We ran SCAN on lead metaborate [Cccm, orthorhombic] and found that its E_onset (α = 10 μm⁻¹) is 3.469 eV, its R(589 nm) is 11.58 %, its refractive index at 589 nm is 2.031, its k at 589 nm is 0.000, its refractive index at 193 nm is 2.408 and its k at 193 nm is 0.903.

When C40 tungsten disilicide (-1% uniaxial strain along [0001]) is calculated with vdW-DF3-opt1, the energy relative to the unstrained structure is 1.559 meV atom⁻¹ and the σ_uniaxial (tensile > 0) is -3.516 GPa.

We ran LDA on the Fe-Pd compound Fe7Pd2 [P-3m1, trigonal] (on the lattice of Fe7Co2) and found that its DOS near EF (about ±0.2 eV) is 1.425 states/eV per atom, its spin polarization near the Fermi level is -19.02 % and its maximum local spin moment is 2.271 μB.

When In4GaSb5 (indium gallium antimonide) [R-3m, rhombohedral] (at 1 GPa) is calculated with r²SCAN, the DOS near EF (about ±0.2 eV) is 0.557 states/eV per atom.

When the Nb-W-Mo compound NbW4Mo5 [P4/mmm, tetragonal] (+2% uniaxial strain along [001], other dimensions held) is calculated with r²SCAN, the average nearest-neighbor distance is 2.757 Å, the minimum distance from W to its nearest neighbors is 2.746 Å and the d_max from W to its first coordination shell is 2.769 Å.

When In5GaAlN7 [R3m] is calculated with r²SCAN, the atomic volume is 11.6 A^3/atom.

When Ga3Ba3Si2SbO14 [P321, trigonal] is calculated with revTPSS (remark: doubtful), the hole effective mass (harmonic mean over directions) is 7.815 mₑ.

When PbHgSe2 (lead mercury selenide) [I-42d, tetragonal] is calculated with vdW-DF3-opt2, the heat of formation is -0.19 eV atom⁻¹.

We ran PBEsol on Ga5Au2SnSb (gallium gold tin antimonide) [Imm2, orthorhombic] and found that its atomic volume is 21.7 A^3/atom.

We ran rVV10 on Si6H22N2O6P2 [P21/c, monoclinic] (remark: doubtful) and found that its effective mass of electrons is 1.83 mₑ.

When Cs2MgZnP2 [P-4m2] is calculated with HSE06, the calculated minimum direct band gap is 1.520 eV.

When Zn2MgCa3N2P2 [Pm, monoclinic] is calculated with PBEsol, the E_onset (α = 10 μm⁻¹) is 2.136 eV, the R(589 nm) is 36.55 %, the refractive index at 589 nm is 4.011, the k at 589 nm is 0.420, the refractive index at 193 nm is 1.541 and the k at 193 nm is 1.891.